{"formula": "Ga", "sg": "#64", "case": "r²SCAN meta-GGA geometry, axes labelled b, c, a from longest to shortest", "xc": "PBEsol + Boltzmann transport with a constant mean free path", "remark": "not checked against measurements", "transverse orbital magnetoresistance Δρ/ρ (averaged over three axes, with field times mean free path at 100 T nm) [%]": 5.2, "transverse orbital magnetoresistance Δρ/ρ (averaged over three axes, with field times mean free path at 1000 T nm) [%]": 80, "longitudinal orbital magnetoresistance Δρ/ρ (averaged over three axes, with field times mean free path at 100 T nm) [%]": 1.9, "longitudinal orbital magnetoresistance Δρ/ρ (averaged over three axes, with field times mean free path at 1000 T nm) [%]": 29}
{"formula": "amorphous Ga-Zn oxide (Ga:Zn = 5:1)", "case": "O vacancy holding one H (charge 0; as H on metal; the missing O was bonded to 3 Ga; nearest metals Ga at 1.7 Å, Ga at 2.2 Å, Ga at 2.3 Å, Zn at 3.2 Å and Ga at 3.5 Å)", "xc": "hybrid DFT (HSE06)", "remark": "not checked against measurements; a learned potential made the glass", "energy relative to the mean of the two neighbouring charge states (positive if this form is never stable) [eV]": 0.51}
{"formula": "(111) surface of TiN with a full oxygen overlayer where the next nitrogen layer would lie and hydrogen on every third oxygen atom", "case": "surface O atom (bonded to 3 Ti, and to Hf of the adsorbate; 0.2 Å above the adsorbate-free surface's top heavy atom) beside intact adsorbed HfBr4, at a coverage of 1.08/nm²", "xc": "r2SCAN ΔSCF on r2SCAN+rVV10 geometries", "remark": "its lab check passed, but had no case like this; an idealized termination", "core-level O 1s binding energy (from the Fermi level, calibrated to one measured line) [eV]": 531.40}
{"formula": "alpha-Al2O3", "sg": "R-3c", "case": "C on O's site, charge -1, 1 unpaired electron", "xc": "hybrid DFT (HSE06)", "on-site force constant of C (softest direction) [eV/Å²]": 13.8, "on-site force constant of C (intermediate direction) [eV/Å²]": 27.7, "on-site force constant of C (stiffest direction) [eV/Å²]": 35.5}
{"formula": "HfSi", "sg": "#62", "case": "silicon vacancy", "xc": "PBEsol + dilute-defect thermodynamics", "remark": "not checked against measurements", "effective formation energy at low temperature (stoichiometric crystal) [eV]": 2.29}
{"formula": "gaseous SnMe3(dmp)", "case": "name: (3-dimethylaminopropyl)trimethyltin", "xc": "ωB97M-V//ωB97X-D3(BJ)", "N 2p share of the orbital emptied by vertical ionization [%]": 52, "C 2p share of the orbital emptied by vertical ionization [%]": 23, "H 1s share of the orbital emptied by vertical ionization [%]": 17, "root-mean-square radius of the orbital emptied by vertical ionization [Å]": 2.4}
{"formula": "OH-covered 4H-SiC (0001) face (one OH per topmost silicon atom)", "case": "surface O atom (bonded to H and Si; accepting an H bond from O, donating an H bond to O; level with the surface's top heavy atom; one of 12 alike)", "xc": "r2SCAN+rVV10", "remark": "an idealized termination", "bond length O-H [Å]": 0.97, "bond length O-Si [Å]": 1.65, "hydrogen-bond length from H to its acceptor (donated to O) [Å]": 2.14, "hydrogen-bond length from H to its acceptor (accepted from O) [Å]": 2.15}
{"formula": "gaseous MoOF2⁻", "case": "doublet, anion of: difluorooxomolybdenum", "xc": "ωB97X-D3(BJ)", "zero-point energy [eV]": 0.167}
{"formula": "InGaZnO₄", "sg": "#10", "case": "oxygen-site nitrogen, Ga and Zn ordered in rows, charge +1, spin 1, on the O site with 2 Ga and 2 Zn at a mean 1.99 Å, about Cs symmetry, nucleus: In with 6 O at 2.14 to 2.21 Å, 4.59 Å from the atom with the most spin, mean of 2 alike", "xc": "hybrid DFT (HSE06)", "remark": "this charge is never the stable one; the isotropic part lacks core polarization", "principal ¹¹⁵In hyperfine value (smallest in size) [MHz]": -11.0, "principal ¹¹⁵In hyperfine value (middle in size) [MHz]": -12.8, "principal ¹¹⁵In hyperfine value (largest in size) [MHz]": -12.9}
{"formula": "Ca:ZrO₂, monoclinic P21/c, with Ca on 3.12% of cation sites, compensating V_O on 1.56% and uncompensated V_O on 1.56% of O sites", "case": "fully relaxed Zr₃₁CaO₆₂ supercell, one special quasi-random structure", "xc": "HSE06 on r2SCAN+rVV10 geometries", "remark": "not checked against measurements", "computed band gap (counting any defect levels) [eV]": 2.3}
{"formula": "wurtzite AlN", "case": "aluminum-site gallium adjacent to the nitrogen vacancy, energetically preferred configuration in each charge state", "xc": "DFT (r2SCAN)", "remark": "not checked against measurements", "relaxation volume (charge 0) [Å³]": 0.9, "slope of the formation energy with tensile biaxial strain in the (001) plane (charge 0) [meV/%]": -9, "slope of the formation energy with tensile strain under uniaxial stress along [100] (charge 0, minimum over orientations) [meV/%]": -19, "slope of the formation energy with tensile strain under uniaxial stress along [100] (charge 0, maximum over orientations) [meV/%]": 29}
{"formula": "perovskite-phase BaTiO₃", "case": "(111) film at +2% biaxial strain, space group Cm, pseudocubic axes a ≤ b ≤ c", "xc": "r2SCAN+rVV10", "remark": "not checked against measurements; the cell is polar, so this may be a frozen ferroelectric's response", "ionic polarization from formal charges [μC/cm²]": 29.4}
{"formula": "amorphous SiO₂ with 4.1 OH groups/nm²", "case": "surface O atom (bonded to H, and to F of the adsorbate; accepting an H bond from O, donating an H bond to O; 0.8 Å below the adsorbate-free surface's top heavy atom) beside reacted F2 (split into F (on Si) and FHO (with OH from the slab, with no bond to the surface)), at a coverage of 0.69/nm²", "xc": "r2SCAN+rVV10", "remark": "one small patch, and a learned potential made the glass; the surface is metastable, as it has a lower form; other products may be lower", "bond length O-H [Å]": 0.98, "bond length O-F (to the adsorbate) [Å]": 1.43, "hydrogen-bond length from H to its acceptor (donated to O) [Å]": 1.98, "hydrogen-bond length from H to its acceptor (accepted from O) [Å]": 2.05}
{"formula": "substitutional Si on the Ga site at the 180° domain wall lying in the (101̄0) plane of wurtzite GaN", "case": "IDB* (zigzag) domain wall, total defect charge q = +1, one per 99 Å² of wall area, no bowing or kinks during wall motion", "xc": "HSE06 on r2SCAN+rVV10 geometries", "remark": "not checked against measurements", "barrier for the same area of wall without the defect [eV]": 3.425}
{"formula": "layered hexagonal (held flat) ZnO with Ca on 25% of the cation sites", "case": "stress-free, one quasi-random Zn36Ca12O48 cell", "xc": "HSE06 on r2SCAN+rVV10 geometries", "remark": "not checked against measurements", "highest filled level relative to the wurtzite phase's (aligned at the anions) [eV]": 0.11, "lowest empty level relative to the wurtzite phase's (aligned at the anions) [eV]": 0.02}
{"formula": "polar orthorhombic (Pca21) HfO2", "case": "(001) film at 0% biaxial strain", "xc": "r2SCAN+rVV10", "remark": "not checked against measurements", "lattice constant a [Å]": 5.231, "lattice constant b [Å]": 5.019, "lattice constant c [Å]": 5.043}
{"formula": "interstitial Ir in amorphous Ru₄₆W₂₈N₂₆", "case": "initial guess: largest voids, structure relaxed, mean across sites", "xc": "DFT (r2SCAN)", "remark": "not checked against measurements; a learned potential made the glass", "solution energy (against bulk Ir) [eV]": 0.99}
{"formula": "WSi₂", "sg": "#139", "case": "C11b-type, [100] tensile test with a constant 2 GPa hydrostatic tensile preload, lateral and shear stresses relaxed, stress and strain zeroed at the preload", "xc": "DFT (r2SCAN)", "remark": "not checked against measurements; in r2SCAN an instability sets in before the peak", "ideal tensile strength (first peak of the true stress) [GPa]": 39.4, "engineering tensile strain at the peak stress [%]": 15.6}
{"formula": "Si DB (Si2O≡Si•) near the Si(001)/nitrided SiO₂/HfO₂ interface", "case": "distance from interface 1 0.4 Å, within Si, upper (001) face adjoining SiO₂", "xc": "hybrid DFT (HSE06)", "remark": "one site in one model", "net spin moment (charge state -1) [μB]": 0.00, "length of the Si atom's shortest bond, to O (charge state -1) [Å]": 1.717, "intrinsic atomic orbital (IAO) charge of the Si atom (charge state -1) [e]": 0.24}
{"formula": "the gas-phase dissociative ionization e⁻ + GaMe3(PMe3) → GaMe3 + PMe3⁺ + 2 e⁻", "xc": "B2GP-PLYP-D3(BJ)//ωB97X-D3(BJ)", "remark": "not checked against measurements", "thermochemical threshold energy at 0 K [eV]": 8.52}
{"formula": "amorphous In-Ga oxide (In:Ga = 1:2)", "case": "O atom (bonded to 3 Ga at 1.85 to 1.94 Å), defect-free, quenched sample 1", "xc": "DFT (r2SCAN)", "remark": "such values missed their lab check; a learned potential made the glass", "quadrupole coupling C_Q of ¹⁷O [MHz]": 6.45, "field-gradient asymmetry η": 0.33}
{"formula": "amorphous In-Ga-Zn oxide (In:Ga:Zn = 1:1:4)", "case": "Ga atom (bonded to 4 O; 3.43 Å from the defect) at interstitial H (charge -1; as H on metal; nearest metals Zn at 1.6 Å, Zn at 1.8 Å, In at 2.9 Å, Zn at 3.0 Å and In at 3.3 Å)", "xc": "HSE06 on r2SCAN geometries", "remark": "such values missed their lab check; a learned potential made the glass; usually not the lowest form at this charge", "quadrupole coupling C_Q of ⁷¹Ga [MHz]": -18.9}
{"formula": "amorphous In-Ga-Zn-O (In:Ga:Zn = 1:1:2)", "case": "O atom (bonded to 2 In and 1 Ga at 1.85 to 2.22 Å), quenched sample no. 6, free of defects", "xc": "HSE06 on r2SCAN geometries", "remark": "such values missed their lab check; a learned potential made the glass", "quadrupole coupling C_Q of ¹⁷O [MHz]": 6.08}
{"formula": "Ga-doped rutile TiO₂ with 1 Ga replacing Ti and 1 interstitial Li per 8 formula units", "case": "lowest arrangement found, stress-free, space group P-1, the ideal rutile cell's axes a ≤ b, single domain at 0 K and fixed strain", "xc": "DFT (LDA)", "remark": "the same calculation in r2SCAN+rVV10 missed its lab check; functionals disagree over twofold along one direction; undoped rutile TiO2 comes out much too soft", "lowest principal static permittivity": 82.6, "middle principal static permittivity": 102, "highest principal static permittivity": 133}